DFT results

Within collision theory for hard spheres 5 Å across, the bimolecular gas-phase exchange MoOF4 + AlCl3 → MoOClF3 + AlCl2F (remark: not checked against measurements; no saddle was found, and the real rate may be far lower; one step's saddle wasn't found in DFT) is found to have a log10 of an upper bound on the rate constant in cm³ molecule⁻¹ s⁻¹ (100 °C, high-pressure limit) of -9.6, a log10 of an upper bound on the rate constant in cm³ molecule⁻¹ s⁻¹ (200 °C, high-pressure limit) of -9.6, a log10 of an upper bound on the rate constant in cm³ molecule⁻¹ s⁻¹ (300 °C, high-pressure limit) of -9.5 and a log10 of an upper bound on the rate constant in cm³ molecule⁻¹ s⁻¹ (400 °C, high-pressure limit) of -9.5. Within collision-limit rate theory on ωB97M-V//ωB97X-D3(BJ), the gas-phase ligand exchange Ni(CH2CHCH2)Cp + AlI3 → NiCpI + Al(CH2CHCH2)I2 (remark: not checked against measurements; no saddle was found, and the real rate may be far lower; needs a change of spin, so may be far slower) is found to have a log10 of an upper bound on the rate constant in cm³ molecule⁻¹ s⁻¹ (100 °C, triplet path, high-pressure limit) of -11.9, a log10 of an upper bound on the rate constant in cm³ molecule⁻¹ s⁻¹ (200 °C, triplet path, high-pressure limit) of -11.1, a log10 of an upper bound on the rate constant in cm³ molecule⁻¹ s⁻¹ (300 °C, triplet path, high-pressure limit) of -10.6 and a log10 of an upper bound on the rate constant in cm³ molecule⁻¹ s⁻¹ (400 °C, triplet path, high-pressure limit) of -10.2.